DFT-PBE predicts that YRe2SiC [Cmcm] (at 4 GPa) has a density of states N(E) averaged over approximately E_F ± 0.2 eV of 0.435 states/eV per atom. DFT-PBEsol predicts that Pt6TiSi2 [P-62m] has a cell volume per atom of 14.8 Å3/atom. MACE-MPA-0 (machine-learned potential) gives Sn2CSi5 [Cm] a heat of formation of 0.27 eV/atom. MACE-MPA-0 (machine-learned potential) predicts that Y2Sc2AlInAs6 [P2/m] has a bulk elastic modulus of 76 GPa.